Computed values

Calculations on SrCa2Zn3 (101) (space group P4/mmm) (10.5 Å film) with hybrid DFT (HSE06) (remark: doubtful: it includes the strain energy of another functional's geometry) yield a γ_surf of 0.7 J/m^2.
Calculations on TiCoAl (001) (space group Cmcm) (10.0 Å film) with optB86b-vdW (remark: doubtful: it includes the strain energy of another functional's geometry) yield a γ_surf of 2.2 J/m^2.
With PET-MAD-S 1.6 (machine-learned potential), we obtain for TiNb2C2 (110) (space group C2/c) (13.3 Å film) a γ_surf of 3.3 J/m^2.
With SevenNet-l3i5 (machine-learned potential), we obtain for Nb6NiCu (100) (space group I4/mmm) (4.6 Å film) a γ_surf of 1.6 J/m^2.